Computed values

r²SCAN run on CdS (space group P42/mnm), (100) surface, 10.6 Å film finished: electron affinity (EA) = 4.27 eV; vs experiment: CdS (P63mc): electron affinity 4.5 eV (approximate value)
HSE06 run on (110) TlTaF6 surface (space group Fm-3m), 10.0 Å thick layer finished: electron affinity (EA) = 3.07 eV